Simulation summary

Formula & Symmetry & Theory & Energy of formation [eV per atom] & experimental value \\
\hline
KNa5O3 & I-4m2, #119 & DFT (r2SCAN) & -1.3 & - \\
Li2SiF6 & P21212, #18 & hybrid DFT (HSE06) & -3.3 & Li2SiF6 (P321): formation enthalpy -704.4 kcal/mol (298 K) \\